Li2HgSnSeTe3 in Cm, +0.8% uniaxial strain along [010] / r2SCAN meta-GGA (remark: without LO-TO splitting) / ω_max(Γ) 349 cm-1
VRh₃ in Pm3̄m, ε_[111] = -0.75%, uniaxial / MACE-MPA-0 (machine-learned potential) (remark: without LO-TO splitting) / ω_max(Γ) 205 cm-1
ordered RbNaSe₀.₅Te₀.₅ in P4mm / GGA-PBEsol (remark: without LO-TO splitting) / ω_max(Γ) 187 cm-1
Sr₂CaSe₃ in P3̄m1 / MACE-MPA-0 (machine-learned potential) (remark: without LO-TO splitting) / ω_max(Γ) 225 cm-1
Lu3AuO6 in P-1 / r2SCAN meta-GGA (remark: without LO-TO splitting) / ω_max(Γ) 653 cm-1
HfNiP in P6̄m2, -1.2% (0001) biaxial strain / GGA-PBEsol (remark: without LO-TO splitting) / ω_max(Γ) 473 cm-1
ScIrCoIn in F4̄3m / optB86b-vdW (remark: without LO-TO splitting) / ω_max(Γ) 250 cm-1
CuAl₂Se₄ in I4̄2m / r2SCAN meta-GGA (remark: without LO-TO splitting) / ω_max(Γ) 396 cm-1
Sc₃Zn₂Ga in P3̄m1, +1.6% equibiaxial strain in (0001), other strain components zero / HSE06 hybrid DFT (remark: without LO-TO splitting) / ω_max(Γ) 230 cm-1
RbMg₄Sb₃ in P4/mmm, under 2 GPa pressure / r2SCAN meta-GGA (remark: without LO-TO splitting) / ω_max(Γ) 290 cm-1
Ir₃Rh in Pm3̄m / GGA-PBEsol (remark: without LO-TO splitting) / ω_max(Γ) 215 cm-1
ordered Mg₀.₅Zn₀.₅O in I4₁/amd / HSE06 hybrid DFT (remark: without LO-TO splitting) / ω_max(Γ) 514 cm-1
C₅Sn₃ in R3m / SevenNet-l3i5 (machine-learned potential) (remark: without LO-TO splitting) / ω_max(Γ) 1131 cm-1
Cd2Mg3S2Te3 in R3m, +2% biaxial strain in the (0001) plane / GGA-PBEsol (remark: without LO-TO splitting) / ω_max(Γ) 296 cm-1
TiAu₄ in I4/m / MACE-MPA-0 (machine-learned potential) (remark: without LO-TO splitting) / ω_max(Γ) 177 cm-1
ordered Ga₀.₅Al₀.₅BP₂ in Amm2, at the lattice parameters of GaAlB₂As₄ / r2SCAN meta-GGA (remark: without LO-TO splitting) / ω_max(Γ) 599 cm-1
Ge₁₁C₅ in P3m1 / PET-MAD-S 1.6 (machine-learned potential) (remark: without LO-TO splitting) / ω_max(Γ) 1270 cm-1
MnZrO3 in R-3 / HSE06 hybrid DFT (remark: without LO-TO splitting) / ω_max(Γ) 649 cm-1
CuAl₃As₂Se₂ in P4̄m2, at the lattice parameters of CuAl₃As₂Te₂ / r2SCAN meta-GGA (remark: without LO-TO splitting) / ω_max(Γ) 362 cm-1
chalcopyrite ZnSnAs2 in I-42d, -1.6% uniaxial strain along [001] / HSE06 hybrid DFT (remark: without LO-TO splitting) / ω_max(Γ) 237 cm-1
ZnIn₄Sb₄S in R3m / GGA-PBEsol (remark: without LO-TO splitting) / ω_max(Γ) 291 cm-1
SrPtCuZn in R3m, ε_[11̄00] = +1.6%, uniaxial / GGA-PBEsol (remark: without LO-TO splitting) / ω_max(Γ) 228 cm-1
barium pernitride in C2/c / PET-MAD-S 1.6 (machine-learned potential) (remark: without LO-TO splitting) / ω_max(Γ) 1595 cm-1
PbSi₇C₈ in R3m / r2SCAN meta-GGA (remark: without LO-TO splitting) / ω_max(Γ) 961 cm-1